Calculated properties

- Föppl-structure Li2O2: HSE06 net magnetic moment 0.0 μB per atom
- Ca3RuO6 (space group P21/c): r2SCAN (remark: the magnetic order is undecided) net magnetic moment 0.2 μB per atom
- FeGaAl (space group P4/nmm): r2SCAN net magnetic moment 0.0 μB per atom
- Na4P2S6 (space group C2/m): r2SCAN net magnetic moment 0.0 μB per atom
- Hf3Te2 (space group I4/mmm): r2SCAN+rVV10 net magnetic moment 0.0 μB per atom
- DyCuSn (space group P6_3mc): r2SCAN (remark: 4f moments left out) net magnetic moment 0.0 μB per atom
- Mn2Fe5Al (space group P4/mmm): r2SCAN net magnetic moment 1.4 μB per atom
- Mn2PdB (space group Cmcm): PBEsol net magnetic moment 0.0 μB per atom
- Cu2CdSnSe3S (space group Cm): HSE06+D3 net magnetic moment 0.0 μB per atom
- SnTe5 (space group P2/m): PBEsol net magnetic moment 0.0 μB per atom
- CaAu3Si (space group P4/nmm): r2SCAN net magnetic moment 0.0 μB per atom
- TcRu3 (space group P6_3/mmc): r2SCAN net magnetic moment 0.0 μB per atom
- Li2B2S5 (space group Cmcm): r2SCAN+rVV10 net magnetic moment 0.0 μB per atom
- Ca2AsI (space group R-3m): r2SCAN net magnetic moment 0.0 μB per atom
- CrMn3P4 (space group Pm): r2SCAN net magnetic moment 0.0 μB per atom
- Y6Sb5Te (space group C2/m): r2SCAN net magnetic moment 0.0 μB per atom
- NiMnSc2O6 (space group R3): r2SCAN+U net magnetic moment 0.0 μB per atom
- Sr4Bi3 (space group I-43d): r2SCAN net magnetic moment 0.0 μB per atom
- La2Rh3Ga (space group R-3m): r2SCAN net magnetic moment 0.0 μB per atom
- cubic perovskite RbPbCl3: r2SCAN net magnetic moment 0.0 μB per atom
- MnFe2Co (space group Fm-3m): r2SCAN net magnetic moment 2.7 μB per atom
- PrCo4As12 (space group Im-3): r2SCAN (remark: 4f moments left out) net magnetic moment 0.2 μB per atom
- CuCd2InSe4 (space group I-42m): r2SCAN net magnetic moment 0.0 μB per atom
- Ba2TaO4 (space group I4/mmm): r2SCAN net magnetic moment 0.0 μB per atom
- Fe3Co4In (space group P4/mmm): r2SCAN net magnetic moment 1.9 μB per atom
- YCoAl2 (space group Cmcm): r2SCAN net magnetic moment 0.0 μB per atom
- Sc5SbTe5 (space group Cm): rev-vdW-DF2 net magnetic moment 0.0 μB per atom
- CsBrO4 (space group I4_1/amd): r2SCAN+rVV10 net magnetic moment 0.0 μB per atom
- Mg2TeSe (space group P-4m2): r2SCAN net magnetic moment 0.0 μB per atom
- NiNb3S6 (space group P6_322): r2SCAN+rVV10 net magnetic moment 0.0 μB per atom
- MgMnO3 (space group R-3): r2SCAN net magnetic moment 0.0 μB per atom
- Sr4V4O11 (space group C2/c): HSE06 net magnetic moment 0.0 μB per atom